RbLiSrI₄ in P2₁/m; r2SCAN+rVV10; absolute value of the nuclear quadrupole coupling constant of lithium 0.025 MHz; highest Li NQR frequency 0.013 MHz; EFG tensor eigenvalue V_zz for Sr 3.81 ×10²¹ V/m²; strontium electric field gradient (EFG) asymmetry parameter 0.75; absolute value of the nuclear quadrupole coupling constant of strontium 28.1 MHz; highest Sr NQR frequency 4.47 MHz
Cs₂SnAs₂O₆ in P3̄m1; DFT-r2SCAN; mean Bader charge on cesium atoms 0.86 e; mean Bader charge on tin atoms 2.55 e; mean Bader charge on arsenic atoms 1.69 e; mean Bader charge on oxygen atoms -1.27 e
CaPbMn2F8 in Cmmm; r2SCAN+U; DOS effective mass m_d* of the conduction band 1.8 mₑ; effective density of states for electrons at T = 300 K 6e+19 cm^-3; energy difference from the first conduction band to the next with the same spin 0.03 eV; effective mass of holes 16 mₑ; valence-band density-of-states effective mass 14 mₑ; effective density of states for holes at T = 300 K 1.3e+21 cm^-3
Ag₅InF₈ in C2/m; r2SCAN shifted to the HSE06 gap; static index of refraction (electronic only) 1.70; electronic part of the relative permittivity (ε_el) 2.91; real refractive index (589 nm) 1.75; birefringence in the long-wavelength limit 0.031; refractive-index anisotropy at 589 nm 0.041; E_onset (direct absorption, α = 1/μm) 2.74 eV